Simulation summary

vdW-DF-cx gives the point defect Ge$_\text{C}$ (site 3 of 3) in moissanite-6H (SiC) (1 in 24) a calculated largest eigenvalue gap in the neighborhood of the Fermi level of 0.273 eV and a calculated HOMO-LUMO gap of 0.273 eV. In the lab, undoped SiC (6H, P63mc) shows a band gap of 3.0 eV (298 K).
r²SCAN predicts that the point defect Sc$_\text{Y}$ in GdFeO3-type YTiO$_3$ (1 in 8) has a total magnetic moment per cell of 8 μB and a max. atomic spin moment m$_s$ of 0.715 μB.
HSE06 predicts that the point defect Se$_\text{B}$ (9-fold site) in Ta$_3$B$_4$ (Immm, No. 71) (1 in 20) has a DOS near E$_F$ (about ±0.4 eV) of 0.262 states/eV per atom.
MACE-MPA-0 (machine-learned potential) gives a SrPSe$_3$(100) slab (P2$_1$/c, No. 14) (11.5 Å film) an E$_{surf}$ of 0.20 J m⁻².
PBEsol gives Au6CuAgSn6 (R3) a formation energy from the elements of -0.09 eV atom⁻¹.
MACE-MPA-0 (machine-learned potential) predicts that YPt2Ge (Pnma) has a compression modulus of 137 GPa.
SCAN+rVV10 gives the point defect Se$_\text{Ga}$ (6-fold site) in monoclinic Ga$_2$O$_3$ (1 in 16) a calculated largest eigenvalue gap in the neighborhood of the Fermi level of 2.560 eV and a calculated HOMO-LUMO gap of 0.000 eV. Measurements on undoped Ga2O3 (C2/m) find a band gap of 4.8 eV.
r2SCAN+SOC gives a TiMo$_2$(110) slab (I4/mmm, No. 139) (6.6 Å film) a work function of 4.63 eV.
MACE-MPA-0 (machine-learned potential) gives HfZrS$_3$ (C2/m, No. 12) a volume per atom of 20.1 A^3/atom.
HISS predicts that a (110) slab of YSc$_2$Ni$_3$ (about 9 Å thick, with Hf for the outermost Sc) has a calculated bandgap energy of 0.00 eV.
EAM (force field) predicts that Ta$_3$Mo$_5$ (I4/mmm, No. 139) (remark: without LO-TO splitting) has a highest phonon wavenumber at q = 0 (without LO–TO splitting) of 249 cm-1.
SOGGA predicts that a (100) slab of Rb$_2$MgHF$_3$ (about 10 Å thick ({100} on the underlying tetragonal axes), with Tl for the outermost Rb) has an ionization energy of 5.00 eV.
PBEsol predicts that a neutral Mn-on-Co antisite (8-fold site) in MnCo2Ga4 (P4/mmm) (28-atom cell) has a DOS near E$_F$ (about ±0.4 eV) of 0.611 states/eV per atom, a spin polarisation of the electronic states near the Fermi level of -3.73 %, a total magnetic moment per cell of 0.380 μB and a max. atomic spin moment m$_s$ of 2.402 μB.
PET-OMat-S (machine-learned potential) gives a CoNiCu(100) slab (P4/nmm, No. 129) (4.9 Å film) an E$_{surf}$ of 2.21 J m⁻².
r2SCAN+SOC predicts that an ordered Ta$_{0.5}$Nb$_{0.5}$W$_{0.5}$Mo$_{0.5}$(110) slab (P4mm, No. 99) (4.5 Å film) has a work function of 4.58 eV.
HSE06 predicts that a MgGeN$_2$(010) slab (P2$_1$/c, No. 14) (9.8 Å film) has an electron affinity χ of 2.71 eV.